Computed values

With rev-vdW-DF2, we obtain for the band of the bend of OH bonded to Si (the highest in wavenumber of 3 such; one mode per cell) at the reacting site after the step O-Ru(C5H5)(CO)2* + H2O → O-Ru(OH)(CO)2* + CpH (earlier: RuCpEt(CO)2 binds at O-H and loses Et as C2H6) on SiO2(101) (α-cristobalite, 4.9 single silanols/nm²) (simulation cell of 1.6 nm²) (remark: not checked against measurements; the product may have lower forms) an infrared intensity (per cell, field normal to the surface) of 0.7 km/mol.

With DD-PBE0 on HSE06 geometries, we obtain for a Be atom occupying a B lattice site (Be_B) in h-BN (at the measured lattice, charge 0, spin 1/2, about C2v symmetry, nucleus: N with 2 B at 1.41 Å and 1 Be at 1.54 Å, 2.69 Å from the atom with the most spin, mean of 2 alike) an isotropic ¹⁴N hyperfine coupling a of 1.67 MHz, an axial ¹⁴N hyperfine coupling b (A∥ = a + 2b) of 2.53 MHz, a quadrupole coupling eQVzz/h of ¹⁴N of -2.23 MHz and a net spin on the atom (in its Voronoi cell) of 0.050 electrons.